First-principles data

Sr2SnSe3 (Imm2) was studied in r2SCAN+rVV10, where its E<sub>form</sub> equals -1.72 eV atom⁻¹.

Within r²SCAN, NiGe<sub>2</sub>Te<sub>2</sub>Se<sub>2</sub> (R-3m, no. 166) is found to have an E<sub>form</sub> of -0.20 eV atom⁻¹.